DFT results

Within HSE06, Zn on Ga's site next to interstitial H in beta-Ga2O3 (C2/m) (charge +1, spin 1/2, on the Ga site with 4 O at a mean 1.84 Å, about C1 symmetry, nucleus: H with 1 O at 1.02 Å, part of the defect, 3.27 Å from the atom with the most spin) is found to have a weakest principal component of the ¹H hyperfine interaction of -1.53 MHz, a ¹H principal hyperfine coupling constant (intermediate in magnitude) of -1.95 MHz and a largest-magnitude eigenvalue of A(¹H) of 3.47 MHz.